Crystal; System; Theory; Remark; Fermi energy relative to the Ge VBM at which charge states +1 and 0 are equally stable [eV]
a Ge dangling bond (backed by three Ge) near the interface of nitrided GeO2 on Ge(001); 0.9 Å into the Ge from interface 2; hybrid DFT (HSE06); "one site in one model; one charge is only metastable; this method failed its lab check on Si and SiC"; -0.34